Simulation summary

Within DFT (PBEsol), delafossite AuAlO2 [R-3m] (R-3m starting geometry) is found to have an enthalpy of formation of -1.98 eV atom⁻¹. Ga1 Hg1 S2 [P-6m2] was studied in PBE+D3(BJ), where its enthalpy of formation equals -0.26 eV atom⁻¹. Ge2 O6 Sn1 [C2] (33% unlike-species pairs, P1 ordering) was studied in DFT (PBEsol) (remark: doubtful: it includes the strain energy of another functional's geometry), where its enthalpy of formation equals -1.54 eV atom⁻¹. As1 Ga3 In1 N3 [P3m1] was studied in PET-MAD-S 1.6 (machine-learned potential), where its enthalpy of formation equals -0.24 eV atom⁻¹. niobium phosphide (NbP) [Fm-3m] was studied in DFT-LDA (remark: doubtful: the pseudopotential, basis or grid may have caused an error), where its enthalpy of formation equals -0.67 eV atom⁻¹. Al1 Bi2 Fe1 O6 [Pmm2] was studied in rev-vdW-DF2 (remark: not the ground state), where its enthalpy of formation equals -1.81 eV atom⁻¹. As3 Hg4 Rb1 [P4/mmm] was studied in PET-OMat-S (machine-learned potential) (remark: doubtful: it relaxed to a cell whose proportions differ from the given one's by over 8%), where its enthalpy of formation equals -0.01 eV atom⁻¹. C2 Hf1 Si1 [P3m1] was studied in DFT (PBEsol), where its enthalpy of formation equals -0.04 eV atom⁻¹. Within RPBE, Cl1 Mg2 P1 [R3m] (remark: doubtful: it includes the strain energy of another functional's geometry) is found to have an enthalpy of formation of -0.82 eV atom⁻¹. Within SevenNet-l3i5 (machine-learned potential), Ba1 Li1 Lu1 O6 Te1 [F-43m] is found to have an enthalpy of formation of -2.04 eV atom⁻¹. Within SevenNet-l3i5+D3(BJ) (machine-learned potential), water (H2O) [C2221] is found to have an enthalpy of formation of -1.03 eV atom⁻¹. In experiments on H2O (ice I (hexagonal), P63/mmc), the formation enthalpy is -292.72 kJ/mol (273 K). Within DFT (r2SCAN), ScB3N4 [P3m1] (remark: doubtful: it includes the strain energy of another functional's geometry) is found to have an enthalpy of formation of -0.84 eV atom⁻¹. Mg1 O6 Zn5 [Cm] was studied in r2SCAN+D3(BJ) (remark: doubtful: it includes the strain energy of another functional's geometry), where its enthalpy of formation equals -1.87 eV atom⁻¹. CsHgAs3O6 [R3] was studied in DFT-LDA (remark: doubtful: it includes the strain energy of another functional's geometry), where its enthalpy of formation equals -1.30 eV atom⁻¹. Within SevenNet-l3i5+D3(BJ) (machine-learned potential), Cu1 Ga1 Se1 Te1 [I212121] is found to have an enthalpy of formation of -0.31 eV atom⁻¹. Within DFT-LDA, CsCl-type MgAg is found to have an enthalpy of formation of -0.29 eV atom⁻¹. Experiment gives it a formation enthalpy of -37 kJ/mol. Al2 As2 In2 P1 Sb1 [P1] (67% unlike-species pairs, P1 ordering) was studied in LAK (remark: doubtful: it includes the strain energy of another functional's geometry), where its enthalpy of formation equals -0.44 eV atom⁻¹. Within PBE+U, Eu2 Rh1 Si3 [P6/mmm] is found to have an enthalpy of formation of -0.62 eV atom⁻¹. Ge1 Ir2 Pd2 Si1 [P-6m2] was studied in PET-OMat-S (machine-learned potential), where its enthalpy of formation equals -0.20 eV atom⁻¹. Within PBE+U, NaCaNi2F7 [Imma] is found to have an enthalpy of formation of -2.99 eV atom⁻¹. Within DFT-LDA, Fe3 Ni3 Pt2 [P4mm] is found to have an enthalpy of formation of -0.10 eV atom⁻¹. Within DFT (PBE), copper gallium oxide (CuGaO2) [P3m1] is found to have an enthalpy of formation of -1.01 eV atom⁻¹. Within DFT (PBE), Hf1 K1 La1 O6 Ti1 [F-43m] (remark: doubtful: it includes the strain energy of another functional's geometry) is found to have an enthalpy of formation of -3.10 eV atom⁻¹. Within DFT (PBE), Nb2 P3 Ta1 [Cm] (remark: doubtful: it includes the strain energy of another functional's geometry) is found to have an enthalpy of formation of -1.01 eV atom⁻¹.